Crystal  Symmetry  System  Theory  Net p spin on the atom (in its PAW sphere) [electrons]
α-aluminum oxide  R-3c, No. 167  V_O-N_O complex, charge +2, spin 1/2, about C1 symmetry, nucleus: O with 4 Al at 1.83 to 2.03 Å, 2.78 Å from the atom with the most spin  HSE06 hybrid DFT  0.025